First-principles data

* brookite titanium dioxide (010) surface (Pbca), 9.2 Å slab: WC (remark: doubtful: it includes the strain energy of another functional's geometry) E_surf 1.1 J/m2; vs experimental value: TiO2 (brookite, Pbca): mean surface energy 1 J/m² (calorimetry)
* ordered W0.5Mo0.5S0.5Se1.5 (P3m1), Br substitutional on S, 1/4 substitution: rev-vdW-DF2 unit-cell parameter a 3.271 angstrom, c-axis length 12.95 angstrom, average bond length at the dopant site (3 nearest neighbors) 2.645 angstrom, atomic volume change ΔΩ/Ω_0 0.751 %
* GaB2N3 (Imm2), (100) surface, 4.1 Å film: DFT-PBEsol E_surf 2.1 J/m2
* ordered Mg3Sb1.5As0.5 (R-3m): PET-OMat-S (machine-learned potential) E_f -0.3 eV atom⁻¹
* cubic aluminum arsenide (110) surface, 6.1 Å slab: DFT-r2SCAN ionisation energy 5.6 eV; vs experimental value: AlAs (F-43m): ionisation energy 6 eV
* ordered Sc0.75Al0.25N (C2/m): DFT-r2SCAN electron effective mass m* 0.29 mₑ
* AlNi2Ti (Fm-3m): WC near-Fermi-level density of states (DOS, window half-width ≈ 0.4 eV) 0.760 states/eV per atom
* ordered GeS0.5Te0.5 (010) surface (Cm), 4.0 Å slab: DFT-PBEsol ionisation energy 4.8 eV
* ordered GaSb0.75P0.25 (P-43m): DFT (LDA) volume per atom 26 Å³ per atom
* PdNi, (110) film, about 9 Å thick ({100} on the underlying cubic axes), with Cu for the outermost Pd: DFT-r2SCAN net magnetization 0.5 Bohr magnetons per atom
* NiCoSi4 (R-3m), Zn substitutional on Si (10-fold site), 1/16 substitution: DFT-PBEsol near-Fermi-level density of states (DOS, window half-width ≈ 0.4 eV) 0.269 states/eV per atom
* zinc-blende Si0.5Ge0.5 (F-43m): HSEsol computed E_gap 1.1 eV; vs experimental value: Si0.5Ge0.5 (alloy, amorphous): optical gap 1.43 eV (film, hydrogenated a-Si,Ge:H, about 50 at.% Ge, magnetron sputtered, Tauc plot)